Simulation summary

We ran DFT-r2SCAN on AlGa₂HfNiRu₂Ti₂ (space group No. 38) and found that its average nearest-neighbor distance around Hf (CN = 13) is 2.890 angstrom.
When Cu₂HfPt₂Zr₇ (space group No. 8) is calculated with DFT-r2SCAN, the average nearest-neighbor distance around Hf (CN = 13) is 3.091 angstrom and the average nearest-neighbor distance around Zr (CN = 13) is 3.116 angstrom.